Simulation summary

When C3H6NO2⁻(aq) (singlet; ligand, in any protonation state: β-alaninate) is calculated with ωB97M-V/SMD//B3LYP-D4 with 12 explicit outer waters, the mean total intrinsic atomic orbital charge on the outer waters is -0.46 e.